Computed values

crystal  space group  functional  atomic volume [Å3/atom]
rhombohedral B2AsSb  #160  GGA-PBE  16.2